According to r²SCAN+rVV10, Cs3KNp2Se6 (cesium potassium neptunium selenide) [No. 12] has a field gradient Vzz (K) of 2.15 ×10²¹ V/m², a field gradient's asymmetry (K) of 0.65, a quadrupole coupling size (K) of 3.13 MHz and a highest NQR line (K) of 1.67 MHz.

According to r²SCAN, intermetallic Ni2Pt9Zn [No. 123] has a field gradient Vzz (Zn) of 0.05 ×10²¹ V/m², a field gradient's asymmetry (Zn) of 0.00, a quadrupole coupling size (Zn) of 0.143 MHz and a highest NQR line (Zn) of 0.043 MHz.

At the r²SCAN+rVV10 level, AgScSnSe4 [Imma] shows a field gradient Vzz (Ag) of -0.74 ×10²¹ V/m², a field gradient's asymmetry (Ag) of 0.63, a field gradient Vzz (Sc) of 1.22 ×10²¹ V/m², a field gradient's asymmetry (Sc) of 0.15, a quadrupole coupling size (Sc) of 6.50 MHz and a highest NQR line (Sc) of 1.39 MHz.

At the r²SCAN level, ScAl2Si (scandium aluminum silicide) [No. 139] shows a field gradient Vzz (Sc) of -0.78 ×10²¹ V/m², a field gradient's asymmetry (Sc) of 0.00, a quadrupole coupling size (Sc) of 4.17 MHz, a highest NQR line (Sc) of 0.894 MHz, a field gradient Vzz (Al) of 0.11 ×10²¹ V/m² and a field gradient's asymmetry (Al) of 0.00.